Simulation summary

[SCAN] Hf3ZrO8 (Cmmm) (remark: doubtful: it includes the strain energy of another functional's geometry): ΔE_f = -3.8 eV atom⁻¹
[MACE-MPA-0 (machine-learned potential)] HfCo2Cu (P3m1): B_0 = 114 GPa
[GGA-PBE] ZrVW (Imma), +1.2% biaxial strain in the (010) plane: first-shell Zr bond distance (max.) = 3.284 Å, out-of-plane strain ε_⊥ for the (010) orientation = -1.431 %
[rSCAN] Sn2NS (P4/mmm) (remark: doubtful): Fermi-surface average of v_F = 5.175 10⁵ m/s
[GGA-PBEsol] zinc silicon nitride (ZnSiN2) (R-3m): electron effective mass = 0.43 m₀
[LAK] AlInFe2Sc4 (Pmmm) (remark: doubtful: it includes the strain energy of another functional's geometry): ΔE_f = -0.1 eV atom⁻¹
[GGA-PBEsol] Zn5S4Se (R3m), -2% uniaxial strain parallel to [0001]: volume = 20 A^3/atom
[GGA-PBE] AlIn3O6 (R3): calculated density = 6.499 g/cc, average nearest-neighbour interatomic distance = 2.015 Å, unit-cell edge length a = 5.388 Å, cell parameter along the c axis = 14.25 Å, average nearest-neighbor distance at the 6-coordinate Al site = 1.967 Å
[PET-OMat-S (machine-learned potential)] Pb2Cs2Br5I (Cmmm), (010)-plane biaxial strain: +1.6%: strain energy = 2.967 meV/atom, direction-averaged in-plane stress σ_ip (positive for tension) = 0.635 GPa
[GGA-PBE] vanadium ditelluride (VTe2), ultrathin sheet: E_vac − E_VBM = 5.1 eV
[LDA+SOC] tungsten disulfide (WS2) (P6_3/mmc), +4.5% uniaxial strain parallel to [1-100]: minimum optical phonon frequency ω_min at the Γ point (imaginary modes negative) = 26.07 cm-1
[GGA-PBEsol] CdZnTe2 (P3m1), -0.75% uniaxial strain along [11-20]: strain energy = 0.302 meV/atom, σ (uniaxial, tension positive) = -0.372 GPa
[GGA-PBEsol] α-VSr2O4, +1.5% biaxial (110) strain at constant perpendicular cell length: D(E) averaged from about 0.2 eV below to about 0.2 eV above E_F = 0.337 states/eV per atom, spin polarisation of the electronic states near the Fermi level = 83.08 %, largest local spin magnetic moment μ_spin = 0.598 Bohr magnetons, strain energy = 5.731 meV/atom, direction-averaged in-plane stress σ_ip (positive for tension) = 4.703 GPa
[GGA-PBEsol] Ga2Al2B3As7 (I-4m2): single-crystal elastic constant C13 = 60.99 GPa, single-crystal elastic constant C33 = 170.4 GPa, single-crystal elastic constant C44 = 67.41 GPa, Poisson's ratio (Voigt–Reuss–Hill average) = 0.239, empirical Vickers hardness estimate = 8.762 GPa, longitudinal acoustic velocity (polycrystalline average) = 5.943 km/s
[GGA-PBEsol] AlGaNP (R3m): volume = 15 A^3/atom
[revTPSS] Ru3W2 (R-3m): D(E) averaged from about 0.2 eV below to about 0.2 eV above E_F = 1.184 states/eV per atom
[PET-MAD-S 1.6+D3(BJ) (machine-learned potential)] Nb4Ta2AsP5 (Imm2), +3% uniaxial strain parallel to [001]: volume = 16 A^3/atom
[rev-vdW-DF2] Cu5In3O4 (Cm): unit-cell edge length a = 5.988 Å, b-axis lattice constant = 6.260 Å, cell parameter along the c axis = 10.33 Å, calculated density = 6.231 g/cc, average nearest-neighbour interatomic distance = 1.935 Å, angle β between the conventional lattice vectors a and c = 90.76 °
[MACE-MPA-0+D3(BJ) (machine-learned potential)] ScLuSi2O7 (C2): ΔE_f = -3.5 eV atom⁻¹
[DFT-LDA] CrB (Pnma): calculated E_g = 0.0 eV [expt.: CrB (orthorhombic, Bf type, Cmcm): band gap = 0 eV (metallic, no gap)]
[optB86b-vdW] rocksalt titanium nitride (Fm-3m), (001)-plane biaxial strain: +2.25% (remark: without LO-TO splitting): highest-frequency Γ mode without LO–TO splitting = 546 cm-1
[PET-OMat-S (machine-learned potential)] CoRuTaTi (P4mm): B_0 = 201 GPa
[PBE+D3(BJ)] VMoS4 (P-6m2): ΔE_f = -1.0 eV atom⁻¹
[r2SCAN meta-GGA] Si5Ge7N16 (P1): electron effective mass = 0.36 m₀